Calculated properties

Mg5Ge (R32), (10-10) surface, 7.8 Å film / GGA-PBEsol (remark: doubtful: it includes the strain energy of another functional's geometry) / surface energy σ: 0.66 J/m²
rutile VO₂ (001) surface, 7.1 Å thick film / PET-OMat-S (machine-learned potential) / surface energy σ: 1.52 J/m²
Ge₂N₂O (010) surface (Cmc2₁, no. 36), 8.7 Å thick film / MACE-MPA-0+D3(BJ) (machine-learned potential) / surface energy σ: 1.67 J/m²
TiS₂ (110) surface (Pca2₁, no. 29), 12.7 Å thick film / GGA-PBEsol (remark: doubtful: it includes the strain energy of another functional's geometry) / surface energy σ: 0.44 J/m²
InGaMgO₄ (112̄0) surface (R3m, no. 160), 5.0 Å thick film / GGA-PBEsol / surface energy σ: 1.27 J/m²
β-MoNi₄ (001) surface, 3.5 Å thick film / MACE-MPA-0 (machine-learned potential) / surface energy σ: 2.45 J/m²
Ta₃CN₂ (010) surface (Cm, no. 8), 5.9 Å thick film / SevenNet-l3i5 (machine-learned potential) / surface energy σ: 2.72 J/m²
CoNiSi₂ (110) surface (Pmm2, no. 25), 6.5 Å thick film / GGA-PBEsol / surface energy σ: 1.52 J/m²
wurtzite CdSe (112̄0) surface (P6₃mc, no. 186), 8.6 Å thick film / r²SCAN / surface energy σ: 0.32 J/m²
NbSiC₂ (112̄0) surface (R3m, no. 160), 6.4 Å thick film / PET-OMat-S (machine-learned potential) / surface energy σ: 1.74 J/m²
MgAl₂ (0001) surface (P3̄m1, no. 164), 7.2 Å thick film / EAM (force field) / surface energy σ: 0.62 J/m²
CuPt-ordered InAs₀.₅Sb₀.₅ (112̄0) surface, 6.7 Å thick film / CHGNet 0.3.0 (machine-learned potential) / surface energy σ: 0.14 J/m²
NiSi (Pmmn), (010) surface, 16.4 Å film / DFT-LDA (remark: doubtful: it includes the strain energy of another functional's geometry) / surface energy σ: 2.00 J/m²
zinc-blende GaAs (F-43m), (110) surface, 16.3 Å film / Tersoff (force field) / surface energy σ: 0.92 J/m²; vs experiment: surface energy 0.73 J/m² (single crystal, (110) face, indentation bend fracture)
RuCuAl₄ (100) surface (P4/nmm, no. 129), 4.1 Å thick film / SevenNet-0 (machine-learned potential) / surface energy σ: 1.18 J/m²
C40 NbSi₂ (0001) surface (P6₂22, no. 180), 4.4 Å thick film / GGA-PBEsol / surface energy σ: 2.36 J/m²
InScSe₃ (112̄0) surface (P6₃/mmc, no. 194), 8.6 Å thick film / rev-vdW-DF2 (remark: doubtful: it includes the strain energy of another functional's geometry) / surface energy σ: 0.35 J/m²
CoAl₆ (001) surface (C2/m, no. 12), 19.0 Å thick film / r²SCAN (remark: doubtful: it includes the strain energy of another functional's geometry) / surface energy σ: 1.04 J/m²
low cristobalite (SiO₂), (100) surface, 5.0 Å thick film / DFT-LDA / surface energy σ: 0.90 J/m²; vs experiment: SiO2 (phase not stated): mean surface energy 0.287 J/m² (surface free energy in vacuo)
Fe₃PtPd₂ (110) surface (P4/mmm, no. 123), 3.8 Å thick film / EAM (force field) / surface energy σ: 2.06 J/m²
Hf₆CN₅ (100) surface (C2/m, no. 12), 6.8 Å thick film / r²SCAN / surface energy σ: 1.55 J/m²
thortveitite (Sc₂Si₂O₇), (110) surface, 10.1 Å thick film / DFT-LDA (remark: doubtful: it includes the strain energy of another functional's geometry) / surface energy σ: 1.17 J/m²
AuInSeTe (R3m), (11-20) surface, 9.1 Å film / GGA-PBE / surface energy σ: 0.11 J/m²
alpha-quartz BeF₂ (0001) surface, 7.0 Å thick film / DFT-LDA (remark: doubtful: it includes the strain energy of another functional's geometry) / surface energy σ: 1.36 J/m²
ZrTiN2 (R-3m), (11-20) surface, 4.7 Å film / GGA-PBE / surface energy σ: 2.65 J/m²
FeB-type TiSi (Pnma), (001) surface, 7.4 Å film / SevenNet-0 (machine-learned potential) / surface energy σ: 2.02 J/m²
PbSnSTe (112̄0) surface (R3m, no. 160), 8.8 Å thick film / GGA-PBE / surface energy σ: 0.17 J/m²
Mg₂BeCd₂Te₅ (112̄0) surface (R3m, no. 160), 4.5 Å thick film / r²SCAN+rVV10 (remark: doubtful: it includes the strain energy of another functional's geometry) / surface energy σ: 0.32 J/m²
Nb (Im-3m), (110) surface, 9.3 Å film / GGA-PBEsol / surface energy σ: 2.32 J/m²; vs experiment: Nb (Im-3m): mean surface energy 2.1 J/m² (high temperature, near melting point)
CrSi2 (P6422), (0001) surface, 6.4 Å film / SevenNet-0 (machine-learned potential) / surface energy σ: 1.70 J/m²
Hf₂CN (112̄0) surface (R3̄m, no. 166), 8.0 Å thick film / r²SCAN (remark: doubtful: it includes the strain energy of another functional's geometry) / surface energy σ: 3.48 J/m²
ordered W₀.₂Mo₀.₈ (010) surface (Fmmm, no. 69), 4.4 Å thick film / GGA-PBEsol / surface energy σ: 3.06 J/m²